DFT (r2SCAN) gives cubic Ti₂IrPd (space group Fm3̄m, No. 225) a wavelength (dip in reflectance) of 500 nm and a reflectance (dip in reflectance) of 36 %.

DFT (r2SCAN) predicts that tetragonal SrOs₂P₂ (space group I4/mmm, No. 139) has a wavelength (dip in reflectance) of 540 nm and a reflectance (dip in reflectance) of 32 %.